First-principles data

trigonal Ta₃Nb₃C₂N (space group P3, trigonal), S on the C site (S_{C}) (site 2 of 2), S doping level: 25%; DFT (PBE); density of electronic states g(E) within roughly 0.4 eV on either side of the Fermi level: 0.371 states/eV per atom
HfTaSe4 (space group P2/m), sheet, 1 layer; PET-OMat-S (machine-learned potential) (remark: doubtful: it includes the strain energy of another functional's geometry); E_f: -1.05 eV/atom
DyLaRu6B4 (space group P6/mmm); MACE-MPA-0 (machine-learned potential); incompressibility: 182 GPa
tetragonal Ru₂PtCoAl₂ (space group P4mm, tetragonal); DFT (PBE); net magnetic moment μ: 0.40 μB/atom
rutile titanium dioxide (space group P4₂/mnm, tetragonal); HSE06 hybrid DFT; theoretical minimum direct energy gap: 3.399 eV [lab value: smallest direct gap = 3.2 eV (rutile)]
full-Heusler Co₂MnGa(110) slab, film thickness 8.1 Å; DFT (PBE); density of electronic states g(E) within roughly 0.2 eV on either side of the Fermi level: 0.973 states/eV per atom; maximum site-projected spin moment: 3.154 Bohr magnetons
monoclinic Pd₂Au₃Ag(100) slab (space group C2/m, monoclinic), film thickness 9.3 Å; DFT-LDA (remark: doubtful: it includes the strain energy of another functional's geometry); surface energy γ: 1.59 J m-2
CrB-type NbB (space group Cmcm), (001) surface, 7.9 Å film; r2SCAN meta-GGA; work function φ: 3.40 eV [lab value: NbB (Cmcm): work function = 3.58 eV (extrapolated to 0 K from linear high-temperature dependence)]
hexagonal LaHg₂ (space group P6/mmm, hexagonal); revPBE; density of electronic states g(E) within roughly 0.2 eV on either side of the Fermi level: 0.696 states/eV per atom; mean Fermi speed: 5.488 10⁵ m/s
MgCd2Zn3O6 (space group P3m1), Ag substituting for Cd (site 2 of 2), 1 in 6; DFT (PBE) (remark: doubtful: the moment doesn't fit the electron count, so bands are partly filled on this k-mesh); net spin magnetization integrated over the cell: 0.821 Bohr magnetons; maximum site-projected spin moment: 0.231 Bohr magnetons
monoclinic Ge₂SiN₄ (space group P2₁/m, monoclinic); HSE06@PBE; theoretical max. energy gap near E_F: 4.130 eV; theoretical E_LUMO − E_HOMO: 4.130 eV
cesium silver indium chloride double perovskite (space group Fm-3m, cubic), neutral Ag on the Cs site (Ag_{Cs}), supercell size: 30 atoms; PBE+D3(BJ); theoretical max. energy gap near E_F: 0.942 eV; theoretical E_LUMO − E_HOMO: 0.942 eV
orthorhombic diplatinum silicide (space group Fmmm, orthorhombic), Ni on the Pt site (Ni_{Pt}), (110)-oriented, in-plane biaxial strain of +1.2%, 1 of 16 sites doped; DFT (PBE); density of electronic states g(E) within roughly 0.4 eV on either side of the Fermi level: 0.297 states/eV per atom
tetragonal Ga₂AlPAs₂(100) slab (space group I-4m2, tetragonal), film thickness 7.9 Å; DFT (PBEsol); electron affinity χ: 4.21 eV
NbP (space group Imm2), Se substituting for P (site 1 of 2), under +0.75% of biaxial strain in the (100) plane, 1 in 18; DFT (PBEsol); a-axis lattice constant: 3.305 Å; unit-cell parameter b: 3.344 Å; c: 11.37 Å; average of the 6 shortest interatomic distances from the doping site: 2.574 Å; relative change in volume per atom: 0.162 %
Hf₃S₄Se₂, free-standing 2D crystal; DFT (PBEsol); a-axis lattice constant: 3.637 Å; unit-cell parameter b: 18.87 Å; vertical distance between the top and bottom atoms: 3.232 Å
Al3GaAs4 (space group Cm); DFT-LDA; mass per unit volume: 4.180 g/cm³; mean nearest-neighbour (NN) spacing: 2.437 Å; a-axis lattice constant: 14.78 Å; unit-cell parameter b: 3.976 Å; c: 6.880 Å; β angle of the conventional unit cell: 117.7 degrees
monoclinic Bi₃SbS₂Te₄ (space group Cm, monoclinic); rev-vdW-DF2; E_f: -0.27 eV/atom
MgTaNbO6 (space group P-421m), Mo substituting for Nb, 1 in 4; r2SCAN meta-GGA; a-axis lattice constant: 4.709 Å; c: 9.213 Å; average of the 6 shortest interatomic distances from the doping site: 1.976 Å; relative change in volume per atom: -0.471 %
rhombohedral ordered Ga₀.₄Al₀.₆As₀.₈Sb₀.₂(11-20) slab (space group R3m, rhombohedral), film thickness 6.1 Å; DFT (PBEsol); ionization potential: 5.13 eV
rhombohedral LiBiS₂ (space group R-3m, rhombohedral); r2SCAN meta-GGA; frequency of the highest optical mode at Γ in the computed cell: 267.7 cm-1
cubic NbCoSn(110) slab (space group F-43m, cubic), film thickness 10.4 Å; DFT (PBEsol); work function φ: 4.40 eV
W2SSe3 (space group P3m1), neutral Se-on-S antisite, 24-atom cell, from the pure elements; DFT (PBE) (remark: doubtful: it includes the strain energy of another functional's geometry); formation energy: 0.46 eV
CaY2Se4 (space group P2/m); PW91; theoretical bandgap: 1.08 eV